First-principles data

wurtzite GaN (P6_3mc), Fe–Ge defect pair (Fe_{Ga}–Ge_{Ga}), charge +1, spin 5/2, about Cs symmetry, nucleus: Ga with 4 N at 1.94 to 1.95 Å, 3.18 Å from the atom with the most spin, mean of 2 alike by HSE06 (remark: the isotropic part lacks core polarization) => smallest-magnitude principal value of the ⁶⁹Ga hyperfine tensor 4.03 MHz, middle principal value of A(⁶⁹Ga) by magnitude 4.82 MHz, ⁶⁹Ga principal hyperfine coupling constant (largest in magnitude) 7.38 MHz